First-principles data

In2MoO6 (P42/mnm)
functional: derived from AMSET without the carriers' screening of phonons (r2SCAN's bands fitted to HSE06's, with spin-orbit coupling), and from the phonons' Boltzmann equation (r2SCAN)
peak n-type ZT at 900 K with the lattice thermal conductivity scaled from 300 K: 0.075

Bi2Mg4O9 (P-3c1)
functional: Boltzmann equation in r2SCAN
coherence fraction κ_C/(κ_P + κ_C) at 300 K from r2SCAN BTE calculations: 4.81 %
ratio of κ_L in the most conductive direction to that in the least conductive at 300 K (Boltzmann transport, r²SCAN): 1.21
lowest directional κ_L at 300 K (r2SCAN, phonon BTE): 7.49 W/m-K
mean fractional phonon linewidth at T = 300 K from r²SCAN Boltzmann transport calculations: 1.33 %
average κ_L at 300 K (BTE, r2SCAN): 8.01 W/m-K